Computed values

HfHNCl adsorbed on the Hf/N termination of HfN(100)
functional: rev-vdW-DF2
minimum adsorbate–surface Hf–N distance: 2.11 Å
shortest bond between an Hf atom of the adsorbate and an Hf atom of the surface: 2.98 Å
minimum adsorbate–surface Cl–Hf distance: 2.69 Å
minimum adsorbate–surface H–Hf distance: 2.07 Å
minimum adsorbate–surface N–Hf distance: 2.01 Å
intra-adsorbate Hf–Cl bond length: 2.53 Å